DFT results

Task: estimate the r2SCAN+rVV10 result for the (021) facet of monoclinic MoFeBiSbO$_{7}$ in Cc (remark: perhaps lowered by a distortion).
Answer: surface formation energy 0.70 J/m²

Q: What does r2SCAN+rVV10 give for the (100) facet of zincblende manganese telluride?
A: The surface formation energy is 0.51 J/m².

Task: estimate the r2SCAN result for the (10-1) facet of monoclinic AlCoNa$_{2}$O$_{4}$ in P2/c (no spin).
Answer: surface formation energy 1.00 J/m²

Task: estimate the PBEsol result for the (100) surface of CrRu4Ga3 in I4/mmm.
Answer: surface formation energy 2.15 J/m²

Q: What does r2SCAN give for the (116) facet of tetragonal ThMn$_{2}$La$_{2}$P$_{2}$O$_{4}$ in I4/mmm?
A: The surface formation energy is 1.31 J/m².

Task: estimate the r2SCAN result for the (100) surface of ZnV3O4 in Pm-3m.
Answer: surface formation energy 1.21 J/m²

Task: estimate the r2SCAN result for the (101) facet of tetragonal Ga$_{7}$Pd$_{2}$Fe in I4/mmm.
Answer: surface formation energy 1.02 J/m²

Task: estimate the r2SCAN result for the (31-1) surface of Co5Ni2 in C2/m.
Answer: surface formation energy 2.27 J/m²

Task: estimate the r2SCAN result for the (112) facet of tetragonal TaMn$_{2}$Ba$_{4}$SbO$_{11}$F in I4mm.
Answer: surface formation energy 0.94 J/m²

Q: What does r2SCAN give for the (110) facet of tetragonal Mn$_{4}$Co$_{2}$MgLiS$_{8}$ in P-42m?
A: The surface formation energy is 0.65 J/m².

Task: estimate the r2SCAN+rVV10 result for the (001) facet of tetragonal Cu$_{2}$AgAsS$_{4}$ in I-42m.
Answer: surface formation energy 0.53 J/m²

Task: estimate the r2SCAN+rVV10 result for the (100) facet of hauerite (manganese disulfide) in Pa-3.
Answer: surface formation energy 0.58 J/m²

Task: estimate the r2SCAN+rVV10 result for the (310) surface of La4Sb3As in Pm-3m.
Answer: surface formation energy 0.90 J/m²

Q: What does r2SCAN give for the (100) facet of orthorhombic Fe$_{5}$CrTi$_{6}$N$_{2}$ in Imma?
A: The surface formation energy is 2.58 J/m².

Task: estimate the r2SCAN result for the (100) facet of γ′-tetrairon nitride.
Answer: surface formation energy 1.90 J/m²

Task: estimate the r2SCAN result for the (110) facet of tetragonal RuFe$_{2}$Ge$_{7}$ in I4/mmm.
Answer: surface formation energy 1.11 J/m²